First-principles data

1. MnRhZn2 (P4/mmm): hybrid DFT (HSE06) (remark: doubtful: it includes the strain energy of another functional's geometry) E_f -0.4 eV/atom